## MgLa₂TiO₆ (space group C2/m), neutral Oᵢ defect, 30-atom simulation cell
hybrid DFT (HSE06) results
computed maximum gap around the Fermi energy: 5.006 eV
computed energy gap between occupied and unoccupied states: 5.006 eV

## NiAl₁₂(001) surface (space group Im3̄), 3.7 Å thick
HSE12s results
computed band gap E_g: 0.0 eV

## SrPt₂SnAs(010) surface (space group P2₁/m), 8.9 Å thick
rMS-RPBEl results
N(E) within ~0.2 eV of E_F: 0.495 states/eV per atom

## willemite-II Si₃N₄, O_N defect, 1 out of 16
mBJ results
computed maximum gap around the Fermi energy: 4.845 eV
computed energy gap between occupied and unoccupied states: 0.000 eV
experimental value: undoped Si3N4 (amorphous): band gap 5.0 eV (298 K)

## CuIn2AsTe2 (space group I-4m2), (100) surface, 4.4 Å film
hybrid DFT (HSE06) results
valence band maximum below the vacuum level: 4.9 eV

## Y₃C (space group Immm), Zr_Y defect (site 1 of 2), 1 out of 27
DFT (r2SCAN) results
N(E) within ~0.4 eV of E_F: 1.006 states/eV per atom

## Sr₂IrNi₃Sn₄ (space group P4̄m2), Co_Ni defect (4-fold site), 1 out of 12
DFT (r2SCAN) results
a: 4.434 Å
cell parameter along the c axis: 10.67 Å
average distance from the dopant site to its 4 nearest neighbors: 2.605 Å
ΔV/V (per-atom volumes): -0.294 %

## AgAuCu2In8 (space group I4/mmm)
optB86b-vdW results
remark: doubtful: it includes the strain energy of another functional's geometry
E_form: 0.0 eV atom⁻¹

## BaW4O12 (space group Im-3m), Ti substituting for W, 1 in 8
rev-vdW-DF2 results
N(E) within ~0.4 eV of E_F: 0.121 states/eV per atom

## SiO2, (10-11) film, about 14 Å thick, with S for the outermost O
WC results
conduction band minimum below the vacuum level: 5.0 eV

## Mg4TiPt5 (space group P4/mmm), (110) surface, 8.3 Å film
r2SCAN+SOC results
N(E) within ~0.2 eV of E_F: 0.448 states/eV per atom

## T′-La₄Ni₃O₈, Co_Ni defect (site 2 of 2), 1 out of 6
DFT-PBEsol results
N(E) within ~0.4 eV of E_F: 0.369 states/eV per atom
electron spin polarization in an energy window around E_F: -40.80 %
M_tot per cell: 2.637 Bohr magnetons
largest local magnetic moment (spin contribution): 0.901 Bohr magnetons

## Sr₂BiSbV₂O₁₀ (space group P1)
LDA+U results
remark: doubtful: it includes the strain energy of another functional's geometry
excess enthalpy over a mechanical mixture of P1̄ SrBiVO₅ and P1̄ SrSbVO₅: -4.665 meV/atom

## ordered LaAl₀.₂₅Ga₀.₇₅ (space group C2/m)
DFT-PBEsol results
N(E) within ~0.4 eV of E_F: 0.634 states/eV per atom
isotropic shear modulus μ (Hill approximation): 36.27 GPa
aggregate Young's modulus Y (VRH): 90.77 GPa
max. Γ phonon freq. (computed cell): 262.2 cm-1
excess enthalpy over a mechanical mixture of Cmcm LaAl and Cmcm LaGa: -15.97 meV/atom
isotropic Poisson ratio (VRH): 0.251

## In₇AlP₄As₄ (space group Cm)
DFT (r2SCAN) results
computed maximum gap around the Fermi energy: 0.594 eV
computed energy gap between occupied and unoccupied states: 0.594 eV

## Ti₂VS₄Te₂ (space group C2/m)
HSE06+D3(BJ) results
largest local magnetic moment (spin contribution): 1.750 Bohr magnetons